{"compound": "tetragonal ordered In0.5Ga0.5Sb0.5As0.5", "space_group": "P4/nmm", "method": "PBEsol", "remark": "doubtful", "DOS within ~0.4 eV of EF [states/eV per atom]": 0.380}
{"compound": "tetragonal BaMgPt2Zn", "space_group": "I-4m2", "method": "PBEsol", "ρλ figure of merit for basal-plane transport [10⁻¹⁶ Ω m²]": 20.62, "product of resistivity and electron mean free path along the c direction [10⁻¹⁶ Ω m²]": 18.64, "Poisson's ratio (Voigt–Reuss–Hill average)": 0.345, "longitudinal wave speed cL in a polycrystal [km s⁻¹]": 3.489, "transverse elastic wave velocity in the polycrystal [km s⁻¹]": 1.696, "ΘD (elastic) [K]": 205.3}
{"compound": "tetragonal LuIrSi3", "space_group": "I4mm", "method": "SevenNet-0 (machine-learned potential)", "remark": "without LO-TO splitting", "highest Γ-point phonon frequency [cm-1]": 403}
{"compound": "tetragonal BeCd3O4", "space_group": "I-42m", "method": "r²SCAN+D3(BJ)", "CBM effective mass [mₑ]": 0.17}
{"compound": "T′-La2CuO4", "system": "+2% biaxial strain in the (001) plane, other dimensions held", "method": "HSE06", "computed bandgap [eV]": 0.00}
{"compound": "monoclinic TlSeS", "space_group": "P2_1/c", "method": "LDA", "computed direct band gap [eV]": 0.832}
{"compound": "Zn4S2SeTe", "space_group": "Pm", "method": "PET-MAD-S 1.6+D3(BJ) (machine-learned potential)", "enthalpy of formation [eV atom⁻¹]": -0.84}
{"compound": "rhombohedral ordered In0.5Ga0.5P0.25As0.75", "space_group": "R3m", "method": "PET-OMat-S (machine-learned potential)", "volume [Å³ per atom]": 26.0}
{"compound": "Cu3Au-type Ni3In", "system": "+1.2% uniaxial strain along [001]", "method": "r²SCAN+rVV10", "net magnetic moment μ [μB per atom]": 0.24}
{"compound": "monoclinic ordered SbN2Se0.5S1.5", "space_group": "Cm", "method": "rVV10", "bulk modulus B0 [GPa]": 17}
{"compound": "NiB4", "space_group": "R-3m", "method": "PBEsol", "enthalpy of formation [eV atom⁻¹]": -0.06}
{"compound": "orthorhombic In4AuSb5", "space_group": "Imm2", "method": "BEEF-vdW", "volume [Å³ per atom]": 36.2}